First-principles data

According to HSE06, N at an interstitial site paired with Ta on the Hf site (N<sub>i</sub>–Ta<sub>Hf</sub>) in monoclinic hafnium oxide [P2<sub>1</sub>/c] (charge +1, spin 1/2, about C1 symmetry, nucleus: O with 3 Hf at 2.05 to 2.08 Å, 3.16 Å from the atom with the most spin) (remark: this charge is never the stable one) has an oxygen-17 hyperfine interaction tensor eigenvalue closest to zero of -4.26 MHz, a ¹⁷O HFC principal value A<sub>ii</sub> (second largest in magnitude) of -4.57 MHz, a largest-magnitude principal value of the ¹⁷O hyperfine tensor of -22.9 MHz and a core-polarization contribution to the ¹⁷O isotropic hyperfine coupling constant of 5.02 MHz. According to HSE06, N on the O site paired with F on the O site (N<sub>O</sub>–F<sub>O</sub>) in tetragonal ZrSiO<sub>4</sub> (zirconium silicate) [I4<sub>1</sub>/amd] (charge -1, spin 1/2, about Cs symmetry, nucleus: O with 1 Si at 1.61 Å and 2 Zr at 2.15 to 2.18 Å, 2.15 Å from the atom with the most spin) (remark: this charge is never the stable one) has an oxygen-17 hyperfine interaction tensor eigenvalue closest to zero of 2.23 MHz, a ¹⁷O HFC principal value A<sub>ii</sub> (second largest in magnitude) of 8.84 MHz, a largest-magnitude principal value of the ¹⁷O hyperfine tensor of 9.24 MHz and a core-polarization contribution to the ¹⁷O isotropic hyperfine coupling constant of 0.87 MHz. According to HSE06, an O self-interstitial paired with Nb on the Zr site (O<sub>i</sub>–Nb<sub>Zr</sub>) in m-zirconia (charge -2, spin 1/2, about C1 symmetry, nucleus: O with 3 Zr at 2.15 to 2.25 Å and 1 Nb at 2.33 Å, 2.33 Å from the atom with the most spin) has an oxygen-17 hyperfine interaction tensor eigenvalue closest to zero of 0.56 MHz, a ¹⁷O HFC principal value A<sub>ii</sub> (second largest in magnitude) of 1.27 MHz, a largest-magnitude principal value of the ¹⁷O hyperfine tensor of -5.23 MHz and a core-polarization contribution to the ¹⁷O isotropic hyperfine coupling constant of 0.63 MHz. At the HSE06 level, Y on the Zr site paired with C on the O site (Y<sub>Zr</sub>–C<sub>O</sub>) in ordered Hf<sub>0.5</sub>Zr<sub>0.5</sub>O<sub>2</sub> [Pc] (polar orthorhombic phase, Hf and Zr in alternate (001) planes, charge +2, spin 1/2, on the O site with 2 Hf and 2 Zr at a mean 2.19 Å, about C1 symmetry, nucleus: O with 1 C at 1.39 Å, 2 Zr at 2.19 to 2.36 Å and 1 Hf at 2.27 Å, 1.39 Å from the atom with the most spin) shows an oxygen-17 hyperfine interaction tensor eigenvalue closest to zero of 2.93 MHz, a ¹⁷O HFC principal value A<sub>ii</sub> (second largest in magnitude) of 5.20 MHz, a largest-magnitude principal value of the ¹⁷O hyperfine tensor of -37.4 MHz and a core-polarization contribution to the ¹⁷O isotropic hyperfine coupling constant of 9.68 MHz. At the HSE06 level, Zr on the Al site paired with N on the O site (Zr<sub>Al</sub>–N<sub>O</sub>) in alpha-alumina (charge +1, spin 1/2, about C1 symmetry, nucleus: O with 4 Al at 1.85 to 2.02 Å, 2.62 Å from the atom with the most spin) shows an oxygen-17 hyperfine interaction tensor eigenvalue closest to zero of -7.60 MHz, a ¹⁷O HFC principal value A<sub>ii</sub> (second largest in magnitude) of -7.62 MHz, a largest-magnitude principal value of the ¹⁷O hyperfine tensor of -30.9 MHz and a core-polarization contribution to the ¹⁷O isotropic hyperfine coupling constant of 6.05 MHz. According to HSE06, Y on the Ti site paired with Y on the Ti site (Y<sub>Ti</sub>–Y<sub>Ti</sub>) in anatase titanium dioxide (charge -1, spin 1/2, about C1 symmetry, nucleus: O with 3 Ti at 1.91 to 2.01 Å, 2.59 Å from the atom with the most spin) has an oxygen-17 hyperfine interaction tensor eigenvalue closest to zero of -5.17 MHz, a ¹⁷O HFC principal value A<sub>ii</sub> (second largest in magnitude) of -5.26 MHz, a largest-magnitude principal value of the ¹⁷O hyperfine tensor of -30.7 MHz and a core-polarization contribution to the ¹⁷O isotropic hyperfine coupling constant of 7.04 MHz.